gas-phase reaction Y(MeCp)3 + HF → Y(MeCp)2F + MeCpH; ωB97M-V; transition-state imaginary wavenumber (magnitude) 810 cm⁻¹; internuclear distance of the partially broken F-H bond in the activated complex 1.123 Å; internuclear distance of the partially broken Y-C bond in the activated complex 3.308 Å; TS C-H bond distance (bond being made) 1.462 Å; TS Y-F bond distance (bond being made) 2.272 Å
Cl substituting for Co at the coincidence interface of Si-terminated CoSi2(111) with Ru(0001), one solute atom per 0.86 nm², matched at 7:13 surface cells, rotated by 5.2°, Ru strained by 2% and 2%; r2SCAN meta-GGA (remark: not checked against measurements; an idealized interface, with no sites tried inside the Ru; the conductor would break within itself first); EFS^seg, bulk CoSi2 substitutional site to CoSi2 fracture surface (negative if bound) -4.04 eV
clean Si(001)-(2×1) under +1.5% biaxial strain, reaction SiHCl3(g) → SiHCl2* + Cl* (dissociative adsorption; the two halves go to the two atoms of one dimer) at whichever two nearby dimer atoms give the lowest path (bare Si and bare Si), in-plane supercell area 2.44 nm²; rev-vdW-DF2//r²SCAN+rVV10 (remark: not checked against measurements); binding energy before reaction (negative if bound) -0.39 eV; E_rxn (product vs. separated reactants) -2.32 eV
gas-phase reaction Bi(vinyl)3 → Bi(vinyl)2 + vinyl; a collision-limit estimate on CCSD(T)//PBE0-D3(BJ) (remark: not checked against measurements); upper-bound log10 k(p→∞) at 200 °C, with k in s⁻¹ -6.7; upper-bound log10 k(p→∞) at 300 °C, with k in s⁻¹ -2.2; upper-bound log10 k(p→∞) at 400 °C, with k in s⁻¹ 1.0
the gas-phase dissociation AlCl2(OSiMe3)⁻ → AlCl(OSiMe3)⁻ + Cl; ωB97M-V//ωB97X-D3(BJ) (remark: not checked against measurements); dissociation energy D_0 3.87 eV
nitrogen substituting for oxygen in amorphous indium gallium oxide with In:Ga = 2:1, original O-site coordination: 1 Ga + 3 In at 1.90, 2.14, 2.20 and 2.43 Å, respectively; r2SCAN meta-GGA (remark: a learned potential made the glass; not checked against measurements, and a related check on crystals missed; a single hole may be bound too weakly; one site in one model); donor ionization energy (+/0) 0.44 eV; (0/−) level's depth below the conduction band minimum 0.38 eV; (+/0) level relative to the valence band maximum 1.00 eV; acceptor ionization energy (0/−) 1.06 eV
the aqueous cleavage of the In-O bond of In(OH)2(H2O)-OSn(OH)3 (a cluster model of an oxide of In, Ga, Zn or Sn, such as IGZO or ITO) by water, 3 further explicit waters, in pure water, hydrolysis; ωB97M-V/SMD//B3LYP-D4 (remark: this method missed its lab check; includes the metal's uptake of water; the metal may hold too few waters; forms with a further bridge, which can be much lower, were left out); electronic energy of the pre-reaction complex with respect to the separated reactants -143.6 kJ mol⁻¹; transition-state electronic energy for In–O bond cleavage relative to separated reactants -119.6 kJ mol⁻¹; Eel(product complex) − Eel(separated reactants) -120.4 kJ mol⁻¹
pair of neutral Mg and Ag atoms in vacuum, state: lowest found, energy reference: free atoms; scalar-relativistic PBE0 (remark: not checked against measurements); two-body interaction energy at 0.2 Å separation 10224.2 eV; two-body interaction energy at 0.25 Å separation 6275.1 eV; two-body interaction energy at 0.3 Å separation 4124.3 eV; two-body interaction energy at 0.35 Å separation 2872.3 eV; two-body interaction energy at 0.4 Å separation 2058.3 eV; two-body interaction energy at 0.45 Å separation 1483.2 eV
RuAl (Pm-3m), step along [010] on the Al-ended (100) surface, unreconstructed, one layer high, from the vicinal (401) surface with terraces 11.9 Å wide, second lowest-energy edge termination in PBEsol at midway chemical potentials, whose least coordinated atom is Al with 8 neighbours, with 0.5 fewer Al atoms per period than the crystal and its terraces would have; LDA on rescaled PBEsol geometries (remark: the same calculation in r2SCAN+rVV10 missed its lab check); step formation energy per period at chemical potentials midway between the elemental limits 1196 meV; step energy per unit length at chemical potentials midway between the pure-element limits 404.0 meV/Å; step formation energy per period in the Ru-rich limit (μ_Ru of pure Ru) 882 meV; step formation energy per period in the Al-rich limit (μ_Al of pure Al) 1510 meV
Mo in place of one Si atom 3.0 Å below the Co/Si-terminated CoSi(100) surface; BEEF-vdW on rescaled rev-vdW-DF2 geometries (remark: the same calculation in rev-vdW-DF2 missed its lab check on pure metals; the clean slab may be magnetic); substitution energy E_sub (Mo on the Si site, elemental solid reference states) 2.03 eV
methylated amorphous SiO2 with 2.8 Si-CH3/nm² and 1.4 OH/nm² (model of SiOCH), reaction C3H9Si* + NH3 → C3H11NSi + H* at a full inhibitor layer of (dimethylamino)trimethylsilane (bound by SiMe3(NMe2) + H* → SiC3H9* + C2H7N; 0.7 per nm²), in-plane cell area 1.45 nm²; optB88-vdW//r²SCAN+rVV10 (remark: r2SCAN+rVV10 missed its lab check on layers' densities and losses; one patch of a glass that a learned potential made; the slab may have a lower form); energy barrier with respect to the adsorbed state 1.39 eV; ETS relative to the separated reactants 0.95 eV; adsorbed-product state energy with respect to the isolated reactants 0.12 eV; overall energy change of reaction from isolated reactants to isolated products 1.12 eV; desorption energy of the gaseous by-product 1.00 eV
Ru(0001), with a quarter layer of O in hcp hollows (2×2), F atom (in F3S, which has no bond to the surface; bonded to S; one of 3 alike) of reacted SF6 (split into F3S (with no bond to the surface) and 3 × F (on Ru)), coverage 0.99 per nm²; RPBE ΔSCF on r²SCAN+rVV10 geometries (remark: not checked against measurements; other products may be lower; a charge-transfer final state, so the main line may lie higher); F 1s XPS chemical shift referenced to F bonded to S in the free SF6 molecule after addition of the adsorbate-free surface's work function -2.66 eV
gas-phase reaction WCl5 + Si(CH3)(OSiH3)3 → W(CH3)Cl4 + SiCl(OSiH3)3, second reactant: a molecular model of a methyl; surface modeled: a low-k organosilicate; CCSD(T)//ωB97X-D3(BJ) (remark: not checked against measurements; strong spin-orbit coupling is left out); ΔH of reaction at 298 K -3.3 kJ mol⁻¹
interstitial O near the interface of amorphous HfO2 on amorphous InGaZnO4, 1.4 Å into the amorphous InGaZnO4 from interface 1, bonded to 1 O at charge +2, bonded to 1 Ga + 3 Zn at charge -2; HISS (remark: one site in one model; a metastable level in HSE06; the glass itself may hold the carrier; includes a wider rearrangement of the stack; the defect moves or rebonds away from this site; the same calculation in HSE06 missed its lab check); (0/-1) charge transition level above the VBM of amorphous InGaZnO4 3.19 eV
trigonal Te (P3121), Br on Te's site; r²SCAN+rVV10; unpaired electron count at charge +1 0.0; unpaired electron count at charge 0 1; unpaired electron count at charge -1 0.0; on-site magnetic moment of Br in the 0 charge state, integrated over the PAW sphere 0.05 μB
amorphous-phase Ga2O3, O atom (bonded to 3 Ga; 2.68 Å from the defect) (the lower in shift of 2 such) at an O vacancy holding one H (charge -1; as H on metal; the missing O was bonded to 3 Ga; nearest metals Ga at 1.6 Å, Ga at 1.6 Å, Ga at 2.1 Å, Ga at 3.3 Å and Ga at 3.4 Å); r2SCAN meta-GGA (remark: not checked against measurements; a learned potential made the glass; metals trap two of the electrons, and in HSE06 such forms are almost never as stable as charge +1; without the cell's charged background, about 0.2 eV higher per unit of positive charge; with the core hole its sign may differ); initial-state O 1s core-level shift (CLS) from the mean O binding energy in the defect-free film -0.10 eV; initial-state chemical shift of the O 1s XPS binding energy from the same atom's defect-free value -0.05 eV
one H sitting in an O vacancy of amorphous In-Ga oxide having In:Ga = 1:1, q = -1, H–In = 1.73 Å, nearest O at 2.33 Å from H; r2SCAN meta-GGA (remark: a learned potential made the glass; this method's wavenumbers just missed their lab check); maximum harmonic vibrational wavenumber of H 1788 cm⁻¹; H Bader charge -0.36 e
gas-phase reaction [LuI3]2 → 2 LuI3; a collision-limit estimate on ωB97M(2)//PBE0-D3(BJ) (remark: not checked against measurements); upper-bound log10 k(p→∞) at 200 °C, with k in s⁻¹ -4.4; upper-bound log10 k(p→∞) at 300 °C, with k in s⁻¹ -0.3; upper-bound log10 k(p→∞) at 400 °C, with k in s⁻¹ 2.7
bare W(110) surface, C atom (bonded to 2 O and C, and to W of the surface) of intact adsorbed acetic acid, surface coverage 0.88 nm⁻²; PBEsol ΔSCF on r²SCAN+rVV10 geometries (remark: not checked against measurements; at best metastable, as a reacted form is lower); vacuum-referenced C 1s binding-energy shift (work function of the adsorbate-free surface added) vs. gas-phase AcOH (C bonded to 2 O and C) -3.60 eV
low-density a-InGaZnO4 (ρ = 5.24 g/cm³), Ga atom (bonded to 4 O; 3.65 Å from the defect) at interstitial H (charge -1; as H on metal; nearest metals Zn at 1.7 Å, Zn at 1.8 Å, Zn at 3.5 Å, Ga at 3.6 Å and In at 3.7 Å); r2SCAN meta-GGA (remark: not checked against measurements; a learned potential made the glass; usually not the lowest form at this charge; includes a lasting rearrangement of the glass; without the cell's charged background, about 0.2 eV higher per unit of positive charge; with the core hole its sign may differ); initial-state Ga 1s core-level shift (CLS) from the mean Ga binding energy in the defect-free film -0.10 eV; initial-state chemical shift of the Ga 1s XPS binding energy from the same atom's defect-free value -0.16 eV
theta-Al2O3, oxygen-site vacancy, lowest-energy configuration for each charge state; DD-r²SCAN (remark: not checked against measurements); lowest eigenvalue of the elastic dipole tensor in charge state 0 (positive for lattice expansion) -6.1 eV; median of the three elastic dipole tensor eigenvalues for the defect with charge 0 (positive when the crystal tends to expand) -1.3 eV; elastic dipole tensor, max. principal value (q = 0, > 0 for expansion) -0.4 eV
4H-SiC, hydrogen interstitial complexed with a beryllium atom occupying a silicon lattice site, at the k site of the Si sublattice, magnetization 1 μB (charge state 0) and 0 μB (charge state -1), metastable geometry in charge state -1; HSE06 hybrid DFT (remark: such values missed their lab check); 1D effective phonon energy ħΩ, charge 0, 0/-1 CCD 49 meV; Franck–Condon relaxation energy in charge state -1 after a vertical transition from charge state 0 0.44 eV; electron–phonon coupling strength (Huang–Rhys factor) in charge state -1, from the geometry of charge state 0 5.5; 1D effective phonon energy ħΩ, charge -1, 0/-1 CCD 73 meV; PL FWHM (0 K, electron capture, initial charge 0) 0.47 eV
amorphous Si3N4 surface with 4.3 NH2 nm⁻² and 4.3 NH nm⁻², reaction Mo(CO)6 → Mo(CO)5* + CO at a full inhibitor layer of pivalic acid (bound by tBuCOOH + NH2* → C5H9O2* + NH3; 3.4 per nm²), in-plane cell area 1.16 nm²; optB88-vdW//r²SCAN+rVV10 (remark: not checked against measurements; from a constrained structure, not a true saddle; its edge-sharing tetrahedra may be unusually reactive; one patch of a glass that a learned potential made; the slab has a lower form); ETS relative to the separated reactants 5.53 eV; energy barrier with respect to the adsorbed state 6.03 eV; shift of the transition-state energy by the inhibitor, inhibited less uninhibited surface, each at its best site 5.10 eV
CH3F_ads → CH3_ads + F_ads on silicon-terminated tetragonal WSi2(112); r²SCAN+rVV10//rev-vdW-DF2 (remark: not checked against measurements); ΔEr (each adsorbed species calculated separately) -3.43 eV
a-InZnO (In:Zn = 1:1), In atom (with a share of the trapped electrons; neighbours O at 2.09, 2.15, 2.38 and 2.54 Å; nearest metal Zn at 2.61 Å; 3.06 Å from the defect) at interstitial H (charge -1; as a hydroxyl; nearest metals In at 2.7 Å, In at 2.7 Å, In at 2.9 Å, In at 3.1 Å and Zn at 3.1 Å); HSE06 ΔSCF on r²SCAN geometries (remark: not checked against measurements; a learned potential made the glass; it may ionize in a larger cell; metals trap two of the electrons, and in HSE06 such forms are almost never as stable as charge +1; includes a lasting rearrangement of the glass; without the cell's charged background, about 0.2 eV higher per unit of positive charge); indium 3d core-level binding energy minus its mean value in the film without defects -0.46 eV
gas-phase reaction Sb(NEt2)3 → SbH(NEt2)2 + EtN=CHMe; ωB97M-V//PBE0-D3(BJ) (remark: not checked against measurements); enthalpy change of the reaction at 298 K 88.6 kJ mol⁻¹; reaction Gibbs energy, ΔrG, at T = 298 K and p = 1 bar 28 kJ mol⁻¹; reaction Gibbs energy, ΔrG, at T = 500 K and p = 1 bar -15 kJ mol⁻¹; reaction Gibbs energy, ΔrG, at T = 700 K and p = 1 bar -59 kJ mol⁻¹
aqueous cleavage of the Ti-N bond of Ti(NH2)3-NHTi(NH2)3 (a cluster model of a nitrogen-rich nitride of Ti) by H2O2 (keeping its O-O bond), 3 added explicit waters, c(etchant) = 1 mol/L, via initial addition of the new group to the metal; ωB97M-V/SMD//B3LYP-D4 (remark: this method missed its lab check; includes the metal's uptake of water; the metal may hold too few waters; forms with a further bridge, which can be much lower, were left out); electronic energy of the pre-reaction complex with respect to the separated reactants -457.4 kJ mol⁻¹; relative electronic energy of TS1 (Ti–O formation and H transfer, separated reactants set to zero) -449.7 kJ mol⁻¹; ΔEel(INT1, bond intact, new non-aqua ligand on the metal) vs. separated reactants -484.3 kJ mol⁻¹; electronic energy of the second transition state (hydrogen transfer) with respect to the isolated reactants -463.8 kJ mol⁻¹; Eel(INT2) − Eel(separated reactants) with the bond intact and a new non-H2O ligand on the metal -512.4 kJ mol⁻¹; electronic energy of the third saddle point (Ti-N breaking) relative to the separated-reactant limit -479.5 kJ mol⁻¹
AlCl/Al3Ti(110) adlayer system with Al termination, slab cell with a surface area of 1.4 nm²; r²SCAN+rVV10//rev-vdW-DF2 (remark: not checked against measurements); average chemisorption or physisorption energy per adsorbate at 0.7 per nm², negative if bound -2.51 eV; average chemisorption or physisorption energy per adsorbate at 2.9 per nm², negative if bound -2.48 eV; average chemisorption or physisorption energy per adsorbate at 5.7 per nm², negative if bound -2.42 eV; average chemisorption or physisorption energy per adsorbate at 7.1 per nm², negative if bound -2.39 eV; average chemisorption or physisorption energy per adsorbate at 10.0 per nm², negative if bound -2.21 eV
aqueous cleavage of the Al-N bond of Al(OH)2(H2O)-NHAl(OH)2(H2O) (a cluster model of AlN) by NH2OH (by its O), 3 added explicit waters, c(etchant) = 1 mol/L, via initial addition of the new group to the metal; PBE0-D3(BJ)/SMD//B3LYP-D4 (remark: this method missed its lab check; the metal has fewer neighbors than in many solids, so may react far more easily than its film; the metal may hold too few waters; ωB97M-V's barriers on metals are below measured ones; forms with a further bridge, which can be much lower, were left out); ΔG‡(25 °C, largest rise from reactants or any earlier minimum) 61.8 kJ mol⁻¹; log₁₀(k_TST/s⁻¹) per bond (25 °C, [etchant] = 1 M) 2.0
bare Ir(111) surface, C atom (in CH3; bonded to 3 H, and to 2 Ir of the surface; one of 2 alike) of reacted SiMe3(NHSiMe3) (split into C4H13NSi2 (on Ir) and 2 × CH3 (on Ir)), surface coverage 0.98 nm⁻²; r²SCAN on r²SCAN+rVV10 geometries (remark: other products may be lower); ground-state Bader charge of C -0.27 e; Q_Bader of C (final state, incl. core-hole charge) -1.03 e; change in adsorbate Bader electron population from the ground state to the core-hole state (overestimates electron transfer) 0.87
a-InGaZnO (In:Ga:Zn = 4:2:3), O atom (bonded to 1 In and 3 Zn at 1.98 to 2.08 Å), pristine structure from quench run 2; HSE06 on r²SCAN geometries (remark: such values missed their lab check; a learned potential made the glass; the sign means little, as η is near 1); ¹⁷O quadrupole coupling C_Q (eQV_zz/h) -2.40 MHz
amorphous Ta2O5 with 4.7 OH per nm², reaction RuCp2 → Ru(C5H5)* + C5H5* (RuCp2 = bis(cyclopentadienyl)ruthenium), 1.27 nm² cell; r²SCAN+rVV10 (remark: one patch of a glass that a learned potential made; the slab has a lower form); Ru–O bond length of the newly formed bond in the product 2.17 Å; C–Ta bond length of the newly formed bond in the product 2.42 Å